{"compound": "cubic Sc2O3", "space_group": "No. 206", "system": "Gd_{Sc} defect, Wyckoff 24d, CN = 6 (O), d_avg = 2.12 Å", "method": "DD-RSH-CAM", "remark": "a further charge may be stable", "only stable charge state [e]": 0.00}